PBEsol predicts that V_As⁰ (8-fold site) in tetragonal As3Ba2La4N2 (space group I4/mmm, tetragonal) (supercell size: 33 atoms) has a density of states within about 0.4 eV of the Fermi level of 0.347 states/eV per atom. rSCAN gives Ru_Co in orthorhombic CoNiSi4 (space group Pmmn, orthorhombic) (sublattice concentration 1/4) a density of states within about 0.4 eV of the Fermi level of 0.218 states/eV per atom. r2SCAN gives Hf substituting for Zr (11-fold site) in Zr6AuBi2 (space group P31m) (1 in 18) a density of states within about 0.4 eV of the Fermi level of 0.656 states/eV per atom. r2SCAN+SOC predicts that tetragonal CSi11 (space group P-4m2, tetragonal) has a density of states within about 0.4 eV of the Fermi level of 0.044 states/eV per atom. HSE06 gives Pb substituting for In (site 3 of 4) in LaY2In9 (space group P4/mmm) (1 in 18) a density of states within about 0.4 eV of the Fermi level of 0.388 states/eV per atom. rev-vdW-DF2 gives tetragonal CuRh4Zn3 (space group I4/mmm, tetragonal) a density of states within about 0.4 eV of the Fermi level of 1.109 states/eV per atom. r2SCAN+SOC predicts that hexagonal As3Cs2Mo3 (space group P-6m2, hexagonal) has a density of states within about 0.4 eV of the Fermi level of 0.509 states/eV per atom. BEEF-vdW predicts that C_S in cubic AsCu3S4 (space group P-43m, cubic) (sublattice concentration 1/16) has a density of states within about 0.4 eV of the Fermi level of 0.419 states/eV per atom.